crystal & space group & theory & computed VBM–CBM gap [eV] \\
\hline
rhombohedral Ba2ZrNbO6 & No. 146 & HSE & 1.83 \\